When a (010) slab of HfTiSi2 [Pmc21] (10.3 Å film) is calculated with PBE, the surface energy is 2.35 J/m². We ran r2SCAN on a neutral Se interstitial in CdZn5Se5Te [Cm] (36-atom cell) and found that its largest shift of a host atom is 1.049 Å. When a (100) slab of monoclinic AlGaO3 [C2/m] (15.7 Å film) is calculated with PET-MAD-S 1.6+D3(BJ) (machine-learned potential), the surface energy is 1.21 J/m². When phosphorus-site selenium (Se_P) in Al2PAs [R3m] (1 in 7) is calculated with PBE, the substitution energy is 0.72 eV. When In substituting for Au in SrAuSi3 [I4mm] (1 in 5) is calculated with PET-MAD-S 1.6 (machine-learned potential), the substitution energy is 1.67 eV. We ran PBEsol on a (100) slab of Si3CGe2 [I-4m2] (5.4 Å film) and found that its surface energy is 1.09 J/m². When the (111) surface of delta-TiH2 [Fm-3m] (12.8 Å film) is calculated with PW91, the work function is 4.18 eV. We ran PBE on the (0001) surface of Rh2O3 [R-3c] (14.0 Å film) and found that its surface energy is 1.18 J/m². We ran SevenNet-l3i5 (machine-learned potential) on RuAs [Pnma] and found that its volume is 15.5 Å³ per atom. When a (010) slab of WMo [Cmmm] (4.5 Å film) is calculated with PBE, the work function is 4.51 eV. We ran LDA on the (001) surface of ScGe [Cmcm] (5.6 Å film) and found that its density of states within about 0.2 eV of the Fermi level is 1.075 states/eV per atom. We ran r2SCAN+D3(BJ) on Be2ZnCdSe3Te [Pmm2] and found that its volume is 22.1 Å³ per atom. We ran vdW-DF2 on a (001) slab of TaSTe [I-4m2] (10.4 Å film) (remark: doubtful: it includes the strain energy of another functional's geometry) and found that its surface energy is 0.18 J/m². We ran revPBE on hcp Hf [P63/mmc] and found that its density of states within about 0.2 eV of the Fermi level is 0.759 states/eV per atom and its mean Fermi velocity is 4.089 10⁵ m/s. We ran r2SCAN+D3(BJ) on a (11-20) slab of ilmenite-type ZnGeO3 [R-3] (5.0 Å film) and found that its electron affinity is 4.66 eV. When the (010) surface of orthorhombic PtSi [Pnma] (3.6 Å film) is calculated with PBEsol, the density of states within about 0.2 eV of the Fermi level is 0.620 states/eV per atom.